First-principles data

We ran TASK on the Mo_Si substitutional defect near the interface of amorphous SiO₂ on 1L MoS₂ (interface 2, depth 3.1 Å into a-SiO₂, 4 oxygen neighbors) (remark: one site in one model; shallow levels aren't counted; includes a wider rearrangement of the stack) and found that its energetically favoured charge state with the Fermi level at the valence-band maximum of single-layer MoS₂ is 1 e and its thermodynamically stable charge state q at E_F = E_c of monolayer MoS₂ is 0.00 e.